We ran LAK on r²SCAN geometries on an O atom (bonded to 2 In and 2 Zn; 2.70 Å from the defect) at an O vacancy with one H 2.8 Å away (charge -1; as H on metal; the missing O was bonded to 3 In; the metals nearest to the vacant site are In at 1.4 Å, Zn at 2.0 Å, Zn at 2.4 Å, In at 2.5 Å and Zn at 3.2 Å) in a-InZnO (In:Zn = 2:1) (remark: such values missed their lab check; a learned potential made the glass; the structure isn't a minimum in HSE06; it may ionize in a larger cell; metals trap two of the electrons, and in HSE06 such forms are almost never as stable as charge +1) and found that its C_Q(¹⁷O) is -2.29 MHz. We ran HSE06 on a V_O–N complex near the m-HfO₂(001)/a-SiO₂ interface (m-HfO₂ side of interface 2, defect-interface separation 0.5 Å) (remark: one site in one model; involves a charge at which the stack's own anions bond to each other; this method missed its lab check) and found that its (+2/+1) charge transition level above the VBM of monoclinic HfO₂ is 0.95 eV, its (+2/0) charge transition level above the VBM of monoclinic HfO₂ is 1.00 eV and its (+1/0) charge transition level above the VBM of monoclinic HfO₂ is 1.04 eV. When polar orthorhombic Hf₀.₂₅Zr₀.₇₅O₂ (space group 29) with cation-site Mg at 3.12% and compensating O vacancies on 1.56% of the O sublattice (unstressed, disorder represented by a single Zr₂₄Hf₇MgO₆₃ quasirandom cell) is calculated with HSE06, the tr(ε^S)/3 (static, relative) is 23.7, the static dielectric constant along the long a axis at fixed strain is 20.1, the εb at fixed strain (static) is 25.2 and the κ along the polar axis c (static, fixed strain) is 25.9. When the insertion reaction RuOF₄ + SiCl₂ → RuO(SiCl₂F)F₃ in the gas phase is calculated with r²SCAN-D4//ωB97X-D3(BJ) (remark: the same calculation in ωB97M-V missed its lab check on transition metals' reaction enthalpies; a species has a lower, rearranged form), the enthalpy of reaction at 298 K is -356.0 kJ mol⁻¹.